First-principles data

| crystal | space group | case | theory | remark | result |
|---|---|---|---|---|---|
| Te4Ti | P4/mcc | - | r2SCAN+rVV10 | - | density 6.34 g/cm³; energy above competing phases 24 meV/atom; cohesive energy 3.46 eV/atom; states at Fermi level 0.29 per eV per atom |
| Ac3O14Th5 | R-3m | - | r2SCAN | - | energy of formation -3.90 eV per atom |
| hexagonal Ga2S3 | P61 | - | DD-r2SCANH with spin-orbit coupling | - | excess of the least direct gap over the band gap by DD-r2SCANH 0.00 eV |
| BaIrO3 | Pnma | - | r2SCAN | - | energy of formation -1.83 eV per atom |
| Co2GaPa | Fm-3m | - | r2SCAN | - | shear modulus 53 GPa; Young's modulus 142 GPa |
| La3PbS8Sb4Se4 (100) | P1 | - | RPBE | on the S side of (100), O next to La, H to La and S | barrier to splitting gaseous H2O in RPBE 0.31 eV |
| SbSeU | P4/nmm | - | r2SCAN | - | energy of formation -1.22 eV per atom |
| spinel Al2CdO4 (100) | - | - | r2SCAN | may be polar | surface energy 1.84 J/m² |
| Cl32Cs15I16LiPd8 (010) | Cm | - | r2SCAN | perhaps lowered by a distortion | surface energy 0.31 J/m² |
| Ga3Ru3Ti (010) | Cmcm | slab: large | RPBE | - | adsorption energy of H by RPBE -0.01 eV; adsorption energy of CO by RPBE -0.29 eV; adsorption energy of H less that of CO by RPBE 0.28 eV |
| AgKLi2O7P2 | C2221 | - | HSE06 | - | theoretical band gap 5.07 eV |
| ordered GaSe0.75S0.25 (0001) | P63mc | alternative slab cut | r2SCAN+rVV10 | - | surface energy 0.13 J/m² |
| GdO28Si8Y7 | P2 | - | r2SCAN | - | volume 13.1 Å³ per atom |
| Ag2O7V2 | C2/c | - | r2SCAN+U | - | net moment 0.00 μB per atom |
| Dy5Lu3Mg2Ir2 | F-43m | - | r2SCAN | - | energy of formation -0.46 eV per atom |
| Ba2H4LiO2Y | I4/mmm | - | r2SCAN | - | net moment 0.00 μB per atom |